First-principles data

When δ-NbN is calculated with PBE (remark: doubtful: it includes the strain energy of another functional's geometry), the energy of formation is -0.98 eV per atom. Experimentally, NbN (phase not stated) has a formation enthalpy of -59 kcal/mol (298 K).
When Ga3Al5N8 [P3m1] (P3m1 order with 12% unlike pairs) is calculated with r²SCAN (remark: doubtful: it includes the strain energy of another functional's geometry), the energy of formation is -1.30 eV per atom.